{"compound": "W(110) (clean surface)", "system": "surface W atom (bonded to 10 W, and to Cl of the adsorbate; level with the adsorbate-free surface's top heavy atom; one of 4 alike) beside reacted SiH2Cl2 (split into SiH2 (on W) and 2 × Cl (on W)), at a coverage of 0.88/nm²", "method": "r2SCAN+rVV10", "remark": "other products may be lower", "shortest W–W bond length [Å]": 2.65, "maximum W–W bond length [Å]": 3.14, "d(W–Cl_ads) [Å]": 2.52}